AuCu2 (P6_3/mmc); r²SCAN; lattice parameter along the a axis: 4.887 Å; unit-cell edge length c: 7.793 Å